First-principles data

SiO2 film on (11-20)-oriented 4H-SiC, Si vacancy (charge +2; 3.8 Å into the 4H-SiC from the interface; nearest its centre are C at 0.5 Å, C at 1.6 Å and C at 1.6 Å) in a stack; PBEsol on HSE06 geometries (remark: atoms' shifts narrowly missed their lab check; one small model of the interface; atoms move off their sites); defect-induced Si 2p BE shift without final-state effects (one atom 3.0 Å from the defect center, higher signed value of the 2 site types there) 0.91 eV; average initial-state Si 2p BE shift due to the defect for the 2 atoms in the lower-valued of 2 groups 3.1 Å from its center 0.98 eV; average initial-state Si 2p BE shift due to the defect for the 2 atoms in the higher-valued of 2 groups 3.1 Å from its center 1.26 eV; C 1s ΔBE due to the defect (initial state, single atom, r = 3.1 Å from the defect centre) 0.93 eV; defect-induced initial-state Si 2p binding-energy shift for one atom 3.2 Å from the defect center (lower-valued of 2 site types at that distance) 0.91 eV; defect-induced Si 2p BE shift without final-state effects (one atom 3.2 Å from the defect center, higher signed value of the 2 site types there) 1.22 eV
SiO2 on Si0.75Ge0.25(110) strained to Si, Si dangling bond (backed by three Si, a centre of the Pb family) (charge -1; 0.6 Å into the Si0.75Ge0.25 from the interface; nearest its centre are Si at 0.0 Å, Si at 2.3 Å and Si at 2.4 Å) in a stack; PBEsol on HSE06 geometries (remark: atoms' shifts narrowly missed their lab check; one small model of the interface); Si 2p ΔBE due to the defect (initial state, single atom, r = 0.0 Å from the defect centre) -1.03 eV; Si 2p ΔBE due to the defect (initial state, single atom, r = 2.3 Å from the defect centre) -0.52 eV; defect-induced Si 2p XPS binding energy shift in the initial-state approximation, averaged over 2 atoms located 2.4 Å from the center of the defect -0.47 eV; defect-induced O 1s XPS binding energy shift in the initial-state approximation, averaged over 2 atoms located 3.3 Å from the center of the defect -0.45 eV; Si 2p ΔBE due to the defect (initial state, single atom, r = 3.7 Å from the defect centre) -0.38 eV; defect-induced O 1s XPS binding energy shift in the initial-state approximation, averaged over 2 atoms located 3.8 Å from the center of the defect -0.35 eV
HfO2/SiO2 gate stack on Si(001), interstitial H (charge +1; 0.9 Å into the Si from the Si/SiO2 interface at the channel's upper face; nearest its centre are H at 0.0 Å, Si at 1.6 Å and Si at 1.6 Å) in a stack; PBEsol on HSE06 geometries (remark: atoms' shifts narrowly missed their lab check; one small model of the interface); defect-induced Si 2p XPS binding energy shift in the initial-state approximation, averaged over 2 atoms located 1.6 Å from the center of the defect 1.05 eV; O 1s ΔBE due to the defect (initial state, single atom, r = 2.4 Å from the defect centre) 0.78 eV; O 1s ΔBE due to the defect (initial state, single atom, r = 2.5 Å from the defect centre) 0.81 eV; defect-induced Si 2p XPS binding energy shift in the initial-state approximation, averaged over 2 atoms located 3.1 Å from the center of the defect 0.33 eV; defect-induced initial-state Si 2p binding-energy shift for one atom 3.2 Å from the defect center (lower-valued of 2 site types at that distance) 0.39 eV